Calculated properties

homogeneous gas reaction in which RhCl(CO)2 oxidatively adds H2S to afford RhH(SH)Cl(CO)2 | ωB97X-D3(BJ) | Hirshfeld charge on Rh in the product 0.32 e
(001) facet of monoclinic-phase HfO2, fluorinated to 7.6 bridging F per nm², C atom (bonded to 3 C and Ru; one of 2 alike) of intact adsorbed Ru(EtCp)2, adsorption density 0.95 nm⁻² | r²SCAN on r²SCAN+rVV10 geometries (remark: one of several forms of this termination; the surface is metastable, as it has a lower form) | C Bader charge (ground state) -0.06 e | net Bader charge of the core-ionized carbon atom, core-hole charge included -1.19 e | gain in QTAIM electron population of the adsorbate due to the core hole (exaggerates the charge transfer) 0.07
an O vacancy near the interface of Al2O3/SiO2 on Si(001), 2.2 Å into the amorphous SiO2 from interface 3, the second interface of SiO2 with Al2O3, at a site bonded to 1 Al + 1 Si, Fermi level at the VBM of Si, against O2 molecules | hybrid DFT (HSE06) (remark: one site in one model; not checked against measurements) | ΔE_f, charge state +2 6.59 eV | ΔE_f, charge state +1 6.61 eV | ΔE_f, charge state 0 5.30 eV
clean (111) surface of rhodium, F atom (in F5W; bonded to W; F-W 1.89 Å) of the adsorbed product of the step WF6 → WF5* + F*, adsorption density 1.01 nm⁻² | r²SCAN ΔSCF on r²SCAN+rVV10 geometries (remark: not checked against measurements; the product may have lower forms; a charge-transfer final state, so the main line may lie higher) | F 1s BE shift (after adding the work function of the surface without adsorbates, reference: F attached to W in WF6 vapor) -5.00 eV | F 1s BE shift due to final-state effects, referenced to F bound to W in WF6 vapor (WF of the adsorbate-free surface added to the BE) -2.67 eV